## TiMoN (110) surface (Imma, no. 74), 4.5 Å thick layer
PBEsol results
near-Fermi-level density of states (DOS, window half-width ≈ 0.2 eV): 0.975 states/eV per atom